Calculated properties

- clean TiN(100), surface Ti atom (bonded to 5 N, and to Si of the adsorbate; 0.1 Å below the adsorbate-free surface's top heavy atom) beside reacted SiI4 (split into I3Si (on Ti) and I (on Ti)), adsorbed at a surface density of 0.86 × 10¹⁴ per cm²: r²SCAN ΔSCF on r²SCAN+rVV10 geometries (remark: its lab check passed, but had no case like this; other products may be lower) Ti 2p3/2 CLS relative to the substrate component 0.01 eV, initial-state Ti 2p3/2 chemical shift referenced to the substrate signal -0.01 eV, final-state term of ΔEB(Ti 2p3/2) relative to the substrate peak 0.02 eV
- clean (001) face of TiSi2 in the C54 structure, surface Ti atom (bonded to 8 Si, and to C of the adsorbate; 0.1 Å above the adsorbate-free surface's top heavy atom) beside intact adsorbed BMe3, adsorbed at a surface density of 0.64 × 10¹⁴ per cm²: PBEsol ΔSCF on r²SCAN+rVV10 geometries (remark: its lab check passed, but had no case like this; the thin slab distorts; the surface is metastable, as it has a lower form; a bond of the surface opens) Ti 2p3/2 CLS relative to the substrate component 0.72 eV
- hydroxylated anatase TiO2(001) surface (4.7 terminal OH/nm²), Ti atom (in Cl2HOTi; bonded to O and 2 Cl, and to 2 O of the surface) of the adsorbed product of the step O-TiCl3* + H2O → O-TiCl2(OH)* + HCl (earlier: TiCl4 binds at O-H and loses Cl as HCl), adsorbed at a surface density of 0.78 × 10¹⁴ per cm²: r²SCAN ΔSCF on r²SCAN+rVV10 geometries (remark: not checked against measurements; the real surface's full reconstruction is left out; the product may have lower forms; less sure for a transition metal in a compound) ΔBE(Ti 2p3/2) vs. gas-phase TiCl4 (reference Ti bonded to 4 Cl) -1.62 eV, initial-state contribution to the Ti 2p3/2 core-level shift relative to Ti bonded to 4 Cl in gas-phase TiCl4 -0.42 eV